Calculated properties

1. Ca5Pd2Si [I4/mcm]: r²SCAN magnetisation 0.030 T, spin polarisation at Fermi level 19 %
2. tetragonal MnFe₂Co₃ [No. 123]: r²SCAN magnetisation 2.36 T, spin polarisation at Fermi level 78 %